Calculated properties

formula, symmetry, functional, calculated smallest vertical gap minus fundamental gap at the TASK level [eV]
orthorhombic Sr2AgSc2Ge2VO12, Ibca, TASK, 0.03
LN-type TiZnO3, -, TASK, 0.05
CaFe2O4-type Sc2SrO4, -, TASK, 0.00
tetragonal Ga2Cd3Si2As4S4, P-4, TASK, 0.00
hexagonal MoW2S6, P6_3/mcm, TASK, 0.00
BeSiN2, Pmc21, TASK, 0.59
ZrNbWO6(AsO4), P2, TASK, 0.02
monoclinic Al2Be3GeSe4, C2, TASK, 0.25
triclinic Zn8N8H16ClF7, P1, TASK, 0.00
orthorhombic ordered Ga0.5Al0.5SiAs, Pmn2_1, TASK, 0.00
orthorhombic Sb2OS2, Pnma, TASK, 0.00
tetragonal BeCa2H2F4, I-42m, TASK, 0.04
orthorhombic InScCdO4, Pnma, TASK, 0.00
rhombohedral Pt2SiS6, R-3, TASK, 0.18
BeZnSn2As4, I-4, TASK, 0.02
monoclinic CuYO2, P2/c, TASK, 0.00
monoclinic Be2PH, P2_1/c, TASK, 0.17
monoclinic ScAgSi2O6, C2/c, TASK, 0.07
andalusite-type Al2GeO5, -, TASK, 0.00
Ge2As2Se5, P-3m1, TASK, 0.01
HfGe2N4, P-3m1, TASK, 0.12
rhombohedral SiP, R3m, TASK, 1.67
tetragonal Ga2Cd3Si2P4S4, P-4, TASK, 0.00
delafossite AlAgO2, R-3m, TASK, 1.65
LiAlSe2, P-4m2, TASK, 0.08
15R-ZnS, R3m, TASK, 0.00
orthorhombic MgGe2B12, Imma, TASK, 0.32
tetragonal AlC2P, I-42d, TASK, 0.00
orthorhombic CdRaSiS4, Ama2, TASK, 0.00
hexagonal AlBeAsTe, P6_3mc, TASK, 0.44
MgIn2S4, R-3m, TASK, 0.26
monoclinic IrGaSe3, C2/m, TASK, 0.12